{"compound": "Ba2MnO3", "space_group": "C2/c", "system": "neutral Ba vacancy (site 1 of 2), 24-atom cell", "method": "r²SCAN+rVV10", "remark": "not the ground state", "total magnetic moment per cell [μ_B]": 18, "largest local spin magnetic moment μ_spin [μ_B]": 3.652}
{"compound": "MgCoF₄", "space_group": "Cmmm", "method": "PBE", "total magnetic moment per atom [Bohr magnetons per atom]": 0.5}
{"compound": "δ-Pd2Al3", "space_group": "P-3m1", "system": "Pt substituting for Pd, 1 in 12", "method": "MS2", "average DOS within approximately ±0.4 eV of the Fermi level [states/eV per atom]": 0.243}
{"compound": "GaAl₃O₆", "space_group": "R3", "system": "Ge replacing Ga, sublattice concentration 1/4", "method": "PBEsol", "lattice parameter a [Å]": 4.855, "cell length c [Å]": 13.16, "average distance from the dopant site to its 6 nearest neighbors [Å]": 2.080, "volume change per atom [%]": 1.085}
{"compound": "InGaAl₂P₄", "space_group": "R3m", "system": "(112̄0) face, 3.9 Å thin film", "method": "HSE06+D3(BJ)", "CBM depth below vacuum [eV]": 3.5}
{"compound": "HZO", "space_group": "Pmmn", "system": "(010) face, 5.4 Å thin film", "method": "PBEsol", "ionization energy [eV]": 4.7}
{"compound": "wurtzite-derived zinc silicon nitride", "system": "(010) face, 6.3 Å thin film", "method": "PBE+D3(BJ)", "remark": "doubtful: it includes the strain energy of another functional's geometry", "surface formation energy [J/m2]": 2.5}
{"compound": "Ge₅SiC₂", "space_group": "P3m1", "method": "r²SCAN+D3(BJ)", "remark": "doubtful: it includes the strain energy of another functional's geometry", "E_f [eV/atom]": 0.5}